First-principles data

DD-PBE0 on HSE06 geometries run on C-type yttrium sesquioxide, H_i center, charge 0, spin 1/2, about C3 symmetry, nucleus: Y with 6 O at 2.25 to 2.33 Å, 4.43 Å from the atom with the most spin, mean of 3 alike (remark: this charge is never the stable one; the isotropic part lacks core polarization) finished: ⁸⁹Y Fermi contact coupling a_iso = -1.81 MHz, anisotropic ⁸⁹Y hyperfine parameter b (A∥ = a + 2b) = -0.24 MHz